## ScPd2Sb (I4/mmm)
WC results
density of states within about 0.2 eV of the Fermi energy: 0.226 states/eV per atom
Fermi-surface average of vF: 3.508 10⁵ m/s

## Ti2TaW3 (Cmmm, No. 65)
HSE06 results
density of states within about 0.2 eV of the Fermi energy: 0.995 states/eV per atom
isotropic shear modulus μ (Hill approximation): 65.36 GPa
polycrystalline Young's modulus (Hill): 178.7 GPa
Voigt-Reuss-Hill Poisson ratio ν_VRH: 0.367
longitudinal sound speed in the polycrystalline material: 4.684 km/s
S-wave velocity of the polycrystalline material: 2.146 km/s